Computed values

Crystal, System, Theory, Remark, "ε(+3/+1) − E_VBM, a-InGa₃Zn₂O₈ [eV]"
interstitial B near the interface of amorphous Al2O3 on amorphous InGa3Zn2O8, "1.4 Å into the amorphous InGa3Zn2O8 from interface 2, bonded to 4 O at charge +3, bonded to 1 Ga + 2 O at charge +1", TASK, one site in one model; the glass itself may hold the carrier; includes a wider rearrangement of the stack; the defect moves or rebonds away from this site; not converged with the cell's size; an unsure charge correction; its depth differs with its charge; the same calculation in HSE06 missed its lab check, 2.54